Crystal; Symmetry; Theory; Result
BaRh2Ga3; Cmcm; r²SCAN; "mean Bader basin volume (Ba) 25.8 Å³; mean Bader basin volume (Rh) 20.3 Å³; mean Bader basin volume (Ga) 16.8 Å³"
Hf2CrAl; P4/mmm; r²SCAN; "states at Fermi level with spin-orbit coupling 0.62 per eV per atom; cohesive energy with spin-orbit coupling 4.92 eV/atom"
Ag4AuF5; Immm; r²SCAN; states at Fermi level with spin-orbit coupling 0.09 per eV per atom
BaRhSnGe; P4/nmm; r²SCAN; "plasma frequency 4.80 eV; rms Fermi velocity 8.01 ×10⁵ m/s; resistivity times mean free path 20.7 ×10⁻¹⁶ Ω m²; lowest plasma frequency 1.57 eV; highest plasma frequency 5.77 eV; resistivity times mean free path along best axis 15.2 ×10⁻¹⁶ Ω m²"
RhRuTe6; P-1; r2SCAN+rVV10; "colour CIELAB (L*) 78; colour CIELAB (a*) -1; colour CIELAB (b*) -2; colour CIELAB (C*) 2"
In2SbTe; P4/mmm; r2SCAN+rVV10; "unscreened plasma energy of free electrons 6.02 eV; least unscreened plasma energy over polarisations 5.85 eV; lowest plasmon 13.88 eV; sunlight absorbed by an opaque piece 39 %; daylight through a 10 nm film 13 %; width of hyperbolic range 0.00 eV"
AmS2; P21/c; r²SCAN; "sizes of spin moments (with spin-orbit coupling, Am) 5.73 μB; sizes of spin moments (with spin-orbit coupling, S) 0.11 μB; net spin moment (with spin-orbit coupling) 5.84 μB per formula unit"
Hf5Rh4Cu; P4/mmm; r²SCAN; "unscreened plasma energy of free electrons 5.26 eV; least unscreened plasma energy over polarisations 3.14 eV; lowest plasmon 12.33 eV; plasmonic quality −ε1/ε2 at 633 nm 0.71; sunlight absorbed by an opaque piece 38 %; daylight through a 10 nm film 46 %"
MgIr2Ge; Cmcm; r²SCAN; "states at the Fermi level per eV per atom of its element (Ir 5d) 1.07; states at the Fermi level per eV per atom of its element (Ge 4s) 0.077; states at the Fermi level per eV per atom of its element (Ge 4p) 0.22"
La6AsP2S3; C2/m; r2SCAN+rVV10; "reflectance (450 nm) 28 %; reflectance (550 nm) 23 %; reflectance (633 nm) 14 %; reflectance (650 nm) 12 %"
V2Ir9Cu; P4/mmm; r²SCAN; "colour CIELAB (L*) 88; colour CIELAB (a*) 0.00; colour CIELAB (b*) 0.00; colour CIELAB (C*) 0.00"
Sc3Pt4In; R-3m; r²SCAN; "electrons per atom (filled shells, In 5p) 2.4; band centre from the Fermi level (filled shells, In 5p) -3.63 eV"
La5PdCu2; I4/mcm; r²SCAN; "electrons per atom (filled shells, Cu 3d) 9.7; band centre from the Fermi level (filled shells, Cu 3d) -3.18 eV"
MgPt3(SO4)6; R3; r²SCAN; net spin moment (with spin-orbit coupling) 1.92 μB per formula unit
RaLaZnAmO5; Fmmm; r²SCAN; "nearest neighbours (Zn–O) 1.95 Å; nearest neighbours (Am–O) 2.30 Å; nearest neighbours (La–O) 2.36 Å; nearest neighbours (Ra–O) 2.92 Å"
PbAu2S4; I41/a; r2SCAN shifted to the HSE06 gap; "refractive index at 589 nm (across c) 3.51; refractive index at 589 nm (along c) 4.44"